Computed values

We ran HSE06-D3(BJ)//r2SCAN+rVV10 on the etch step (*Si)2(*SiH)Si• + Cl2(g) → (*Si)2(*SiH)SiCl + Cl(g) (the dangling bond taking Cl from Cl2) on Si(100)(2×1) with two H atoms per dimer (one on each Si) (periodic slab with a lateral area of 1.18 nm²) (remark: this method missed its lab check on barriers; other bonds change too; semilocal DFT tends to lower or remove radicals' barriers) and found that its overall barrier (largest rise from any state to a later one, desorption included) is 1.90 eV.